Simulation summary

| Crystal | Symmetry | System | Functional | Result |
|---|---|---|---|---|
| Ga2ScN3 | P63mc | neutral Ga vacancy (site 1 of 2), 48-atom cell, from the pure elements | r²SCAN+D3(BJ)-ATM | energy of formation 7.45 eV |
| trigonal PbBrI | P3m1, trigonal | 2D form, 3-layer stack | rev-vdW-DF2 | mean nearest-neighbor separation 3.123 Å; z_max − z_min of the atomic positions 16.98 Å; average layer spacing d_avg 6.694 Å |